Computed values

At the transition-state theory on optB88-vdW//r2SCAN+rVV10 level, (cyclopentadienyl)tris(dimethylamido)zirconium adsorbed on a full inhibitor layer of aniline (bound by aniline + OH* → C6H6N* + H2O; 4.2 per nm²) on amorphous HfO2 with 6.7 OH/nm² (1.19 nm² cell) (remark: not checked against measurements; one patch of a glass that a learned potential made; with estimated vibrations) shows an Arrhenius activation energy E_a,des for desorption of the intact molecule, T = 250 °C of 0.84 eV, a log10 of the first-order rate constant for molecular desorption in s⁻¹ at 150 °C of 9.0, a log10 of the first-order rate constant for molecular desorption in s⁻¹ at 250 °C of 10.9 and a log10 of the first-order rate constant for molecular desorption in s⁻¹ at 350 °C of 12.2. According to transition-state theory on HSE06-D3(BJ)//r2SCAN+rVV10, bis(ethylcyclopentadienyl)ruthenium adsorbed on a full inhibitor layer of (dimethylamino)dimethyl(octyl)silane (bound by SiMe2(nOct)(NMe2) + H* → SiC10H23* + C2H7N; 2.8 per nm²) on amorphous SiO2 with 4.1 OH/nm² (1.45 nm² cell) (remark: not checked against measurements; one patch of a glass that a learned potential made; the slab has a lower form; with estimated vibrations) has an Arrhenius activation energy E_a,des for desorption of the intact molecule, T = 250 °C of 0.97 eV, a log10 of the first-order rate constant for molecular desorption in s⁻¹ at 150 °C of 6.7, a log10 of the first-order rate constant for molecular desorption in s⁻¹ at 250 °C of 8.9 and a log10 of the first-order rate constant for molecular desorption in s⁻¹ at 350 °C of 10.4.